First-principles data

Formula  System  Functional  Mean Zr bond length inside a domain [Å]  Mean bond length d_av of Zr in the domain-wall layer [Å]  Mean bond length l_av of Zr at the top of the barrier to domain-wall motion [Å]
90° head-to-tail DW on (011) in o-ZrO2 (Pca2_1)  a twin that exchanges b and c, by the operation (a,c,b)  r2SCAN+rVV10  2.160  2.167  2.182